Simulation summary

r2SCAN run on tetragonal Pd2FeAl (I4/mmm, no. 139) finished: largest atomic moment = 3.26 μB, magnetisation = 0.00 T, size of the spin polarisation at Fermi level = 0.00 %, lead of parallel spins over the best other order = -21 meV per magnetic atom